Calculated properties

cubic Sr2CoTaO6 (#225), Mn-for-Co substitution (Mn_Co), 1 in 4 by r2SCAN+rVV10 -> net magnetic moment of the simulation cell (spin only) 14 μ_B, largest local spin magnetic moment μ_spin 2.955 μ_B
monoclinic HfSn3O8 (#8), In-for-Sn substitution (In_Sn) (site 1 of 3), 1 in 9 by PBEsol -> net magnetic moment of the simulation cell (spin only) 1 μ_B, largest local spin magnetic moment μ_spin 0.197 μ_B
K7NbAs4 (Pmn21), Ca substituting for K (3-fold site), 1 in 14 by r2SCAN -> net magnetic moment of the simulation cell (spin only) 1 μ_B, largest local spin magnetic moment μ_spin 0.198 μ_B
tetragonal HfSiO4 (hafnium orthosilicate) (#141), Cd-for-Si substitution (Cd_Si), 1 in 6 by PBEsol+SOC -> net magnetic moment of the simulation cell (spin only) 1.999 μ_B, largest local spin magnetic moment μ_spin 0.393 μ_B, largest orbital moment magnitude on any atom 0.007 μ_B
PbBiO2Cl (P21/m), Ge substituting for Bi, 1 in 8 by vdW-DF-cx -> net magnetic moment of the simulation cell (spin only) 0.999 μ_B, largest local spin magnetic moment μ_spin 0.312 μ_B
tetragonal InGa2As2Sb (#119), Mg-for-Ga substitution (Mg_Ga), 1 in 10 by TM (remark: doubtful) -> net magnetic moment of the simulation cell (spin only) 0.247 μ_B, largest local spin magnetic moment μ_spin 0.028 μ_B
Ruddlesden-Popper Ba2SnO4 (I4/mmm), Co substituting for Sn, 1 in 5 by PBEsol -> net magnetic moment of the simulation cell (spin only) 1 μ_B, largest local spin magnetic moment μ_spin 0.757 μ_B
tetragonal SrCuF4 (#140), Mn-for-Cu substitution (Mn_Cu), 1 in 4 by r2SCAN -> net magnetic moment of the simulation cell (spin only) 7.979 μ_B, largest local spin magnetic moment μ_spin 4.348 μ_B